DFT results

With DFT-HSE06, we obtain for Ca1 Mn1 O8 S1 Te1 [P3m1] a largest spin moment on one atom of 4.596 μB.
With HSEsol, we obtain for manganese silver indium telluride (MnAgIn2Te4) [I-42m] (+1.5% (001) biaxial strain) a largest spin moment on one atom of 4.404 μB.
With HSE06+D3(BJ), we obtain for Br1 I2 Ti1 [Ama2] a largest spin moment on one atom of 0.929 μB.
Calculations on Hf4VSSe9 [P3m1] (on the lattice of Hf4ZrSSe9) with sX-LDA yield a largest spin moment on one atom of 2.217 μB.
With r²SCAN+rVV10, we obtain for Br2 Cr2 O1 S1 [Pmmn] (P = 0.5 GPa) a largest spin moment on one atom of 2.750 μB.
Calculations on magnesium manganese fluoride (MgMnF6) [R-3] (P = 10 GPa) with TASK yield a largest spin moment on one atom of 2.939 μB.
With rSCAN, we obtain for Ge1 Mn1 Te4 Tl2 [I-42m] a largest spin moment on one atom of 4.269 μB.
Calculations on strontium manganese gallium oxide (Sr2MnGa2O6) [R-3m] (P = 5 GPa) with DFT-r2SCAN yield a largest spin moment on one atom of 2.980 μB.
With PBEsol+U, we obtain for thallium uranium fluoride (TlUF6) [R-3] a largest spin moment on one atom of 1.092 μB.
With PBE+U, we obtain for sodium manganese tin oxide (NaMnSnO4) [Cmcm] a largest spin moment on one atom of 3.900 μB.
With DFT-HSE06, we obtain for Ba2FeTaO6 [P4/mmm] (remark: not the ground state) a largest spin moment on one atom of 4.238 μB.
With LDA+U, we obtain for PuCl3 (plutonium trichloride) [P63/m] a largest spin moment on one atom of 5.113 μB.
Calculations on VPtS4 [Cm] (spins up-up-down) with r²SCAN+D3(BJ) yield a largest spin moment on one atom of 1.094 μB and an energy relative to the parallel start of 46.70 meV per V atom.
Calculations on barium lanthanum manganese sulfide (BaLaMn2S5) [P4/mmm] (P = 4 GPa) with DFT-HSE06 yield a largest spin moment on one atom of 4.060 μB.
Calculations on cubic double perovskite Sr2CrTaO6 (AFM, alternating (001) planes) with HLE17 yield a largest spin moment on one atom of 2.891 μB.
Calculations on CuZrF6 (copper(II) hexafluorozirconate) [I4/m] with HSE06+D3(BJ) yield a largest spin moment on one atom of 0.865 μB.
Calculations on Cm3CdO4 [R-3m] with DFT-r2SCAN yield a largest spin moment on one atom of 6.502 μB.
With MS-PBEl, we obtain for Mg2ZrMnN4 [P2/m] (on the lattice of Mg2ZrTiN4) a largest spin moment on one atom of 2.889 μB.
With DFT-r2SCAN, we obtain for cesium manganese fluoride (CsMn2F5) [Imma] a largest spin moment on one atom of 4.610 μB.
Calculations on tungsten vanadium tin sulfide (W2VSnS8) [Imm2] (-1.5% (010) biaxial strain) with HSE12s yield a largest spin moment on one atom of 1.635 μB.
With DFT-HSE06, we obtain for uranium copper arsenide (UCuAs2) [P4/nmm] (+0.5% (001) biaxial strain) (remark: doubtful: differences from other cells or methods may come from unequal k-meshes, smearings or other settings) a largest spin moment on one atom of 2.016 μB.
With DFT-PBEsol, we obtain for ytterbium iron germanide (YbFe2Ge2) [I4/mmm] (AFM, alternating (001) planes) a largest spin moment on one atom of 1.157 μB and an energy relative to the ferromagnetic start of 4.68 meV per Fe atom.
Calculations on HfZrMoO6 [Cm] with rMS-RPBEl yield a largest spin moment on one atom of 1.742 μB.
Calculations on magnesium vanadium oxide (MgV5O12) [C2] (+2% uniaxial strain parallel to [100]) with HSE12s yield a largest spin moment on one atom of 2.322 μB, an energy relative to the unstrained cell of 1.343 meV/atom and a uniaxial stress, positive in tension of 1.625 GPa.